Calculated properties

With TASK, we obtain for oxygen vacancy near the a-HfO2/a-InGaZn4O7 interface (0.2 Å into the a-HfO2 from interface 1) (remark: one site in one model; one charge is only metastable; the defect moves or rebonds away from this site; a lower structure may be missing; the same calculation in HSE06 missed its lab check) a Fermi level above the amorphous InGaZn4O7 VBM at which charge states +2 and 0 have equal formation energy of 4.06 eV.

Calculations on an O vacancy with added 2 H near the interface of amorphous Al2O3 on amorphous InGaZn4O7 (0.2 Å into the amorphous InGaZn4O7 from interface 2) with TASK (remark: one site in one model; a metastable level in HSE06; includes a wider rearrangement of the stack; the same calculation in HSE06 missed its lab check) yield a Fermi level above the amorphous InGaZn4O7 VBM at which charge states +1 and 0 have equal formation energy of 1.47 eV.